Formula	Symmetry	System	Theory	Remark	Result
4H-SiC	P63mc	interstitial F, 4H polytype, charge -1, C3v symmetry, local vibrational mode: the 2nd highest of 2 found about its light atoms, mostly of atoms other than the defect's F, 2-fold degenerate, in a phonon gap	r2SCAN	its lab check passed, but had no case like this; further local modes may be missing	vibrational frequency in the harmonic approximation 711 cm^-1
H-covered Si(001)-2×1	-	band of the bend of GeH bonded to Ge and two Si (4 modes per cell) at the reacting site before the step BH3(g) + H* → BH2* + H2(g) (at a surface Ge atom next to Ge), 2.4 nm² cell	rev-vdW-DF2	-	intensity-weighted centroid of the harmonic frequencies 543 cm^-1
hydroxylated α-cristobalite SiO2(101) (single silanols, 4.9 OH/nm²)	-	band of the rock of CH3 bonded to N (mixed with the C-C stretch of CH bonded to two C and Hf; the 2nd highest in wavenumber of 3 such; 3 modes per cell) at the reacting site after the step O-H* + HfCp(NMe2)3 → O-Hf(C5H5)(NMe2)2* + HNMe2, A_cell = 1.6 nm²	rev-vdW-DF2	such values missed their lab check in r2SCAN+rVV10; the product may have lower forms	intensity-weighted centroid of the harmonic frequencies 1127 cm^-1
β-phase Si3N4 (0001) surface with areal densities of 6.0 NH2/nm² and 6.0 NH/nm²	-	band of the symmetric N-H stretch of NH2 bonded to Hf (one mode per cell) at the reacting site after the step N-HfCl3* + NH3 → N-HfCl2(NH2)* + HCl (earlier: HfCl4 binds at N-H and loses Cl as HCl), A_cell = 1.5 nm²	rev-vdW-DF2	such values missed their lab check in r2SCAN+rVV10; the product may have lower forms	vibrational frequency in the harmonic approximation 3342 cm^-1
monoclinic HfO2	P21/c	S on O's site next to interstitial H, charge +1, at a 3-fold site of O, C1 symmetry, local vibrational mode: the 2nd highest of 2, a bend or wag of H across its bond to O	r2SCAN	-	vibrational frequency in the harmonic approximation 907 cm^-1; ω_harm (¹⁶O→¹⁸O, one O at 0.97 Å from defect H) 904 cm^-1
C	Fd-3m	substitutional N complexed with interstitial H, charge 0, C3v symmetry, local vibrational mode: the highest of 2, mainly a stretch of C-H	PBEsol at r²SCAN's lattice	-	vibrational frequency in the harmonic approximation 3263 cm^-1
bare Ru(0001)	-	band of the C-H stretch of CH2 bonded to C and three Ru (the lower in wavenumber of 2 such; one mode per cell) at the reacting site before the step Et* + H* → C2H6 (earlier: C2H6 dissociates at a bond to H), 1.0 nm² cell	r²SCAN+rVV10	such values missed their lab check in r2SCAN+rVV10	vibrational frequency in the harmonic approximation 2307 cm^-1; ω_harm (D in place of H) 1682 cm^-1
clean AlAs(110)	-	band of the rock of CH3 bonded to C (the 2nd highest in wavenumber of 3 such; 2 modes per cell) at the reacting site after the step AsH2C(CH3)3(g) → AsHC(CH3)3* + H* (at two bonded surface atoms (bare Al and bare As)), A_cell = 1.4 nm²	PBEsol	the product may have lower forms	intensity-weighted centroid of the harmonic frequencies 997 cm^-1
bare (111)-oriented Cu	-	band of the bend of CH bonded to two C (mixed with the C-C stretch of CH bonded to two C; bend of CH bonded to two C and Cu; the 4th highest in wavenumber of 8 such; one mode per cell) at the reacting site after the step aniline → NHPh* + H* (aniline dissociates at a bond to H), A_cell = 0.9 nm²	rev-vdW-DF2	such values missed their lab check in r2SCAN+rVV10; the product may have lower forms	vibrational frequency in the harmonic approximation 1054 cm^-1
Mg1 O1	-	B-for-Mg substitution complexed with a B-for-Mg substitution, charge 0, C2 symmetry, local vibrational mode: the 2nd highest of 6, shared by the defect's B and B	PBEsol at r²SCAN's lattice	its lab check passed, but had no case like this; the structure may be metastable in r2SCAN	vibrational frequency in the harmonic approximation 881 cm^-1
clean GaN(0001)-2×2 with Ga adatoms	-	band of the Ga-H stretch of GaH bonded to three N (one mode per cell) at the reacting site after the step H2(g) → H* + H* (at an adatom and the nearest rest atom (bare Ga and bare Ga)), A_cell = 1.0 nm²	rev-vdW-DF2	the product may have lower forms	vibrational frequency in the harmonic approximation 1905 cm^-1
surface-hydroxylated α-Al2O3(0001) with bridge-bonded OH at an areal density of 15.3 nm⁻²	-	band of the symmetric Mo-F stretch of F bonded to Mo (mixed with the bend of OH bonded to two Al; one mode per cell) at the reacting site after the step O-MoF5* + H2O → O-MoF4(OH)* + HF (earlier: MoF6 binds at O-H and loses F as HF), A_cell = 1.4 nm²	PBEsol	such values missed their lab check in r2SCAN+rVV10; the product may have lower forms; less sure, as it couples to atoms that were held	vibrational frequency in the harmonic approximation 628 cm^-1
AlN(10-10) with 1 ML NH2 atop surface Al and 1 ML H atop surface N (one per site)	-	band of the wag of NH2 bonded to Al (one mode per cell) at the reacting site after the step N-H* + HfCl4 → N-HfCl3* + HCl, A_cell = 0.9 nm²	PBEsol	the product may have lower forms; less sure, as it couples to atoms that were held	vibrational frequency in the harmonic approximation 499 cm^-1
gaseous SnOCl2⁺	-	doublet, cation of: dichlorooxotin	ωB97X-D3(BJ)	-	harmonic wave number ν̃ of vibration 1 of 6 in order of increasing energy 100 cm^-1; harmonic wave number ν̃ of vibration 2 of 6 in order of increasing energy 124 cm^-1; harmonic wave number ν̃ of vibration 3 of 6 in order of increasing energy 126 cm^-1; harmonic wave number ν̃ of vibration 4 of 6 in order of increasing energy 431 cm^-1; harmonic wave number ν̃ of vibration 5 of 6 in order of increasing energy 488 cm^-1; harmonic wave number ν̃ of vibration 6 of 6 in order of increasing energy 688 cm^-1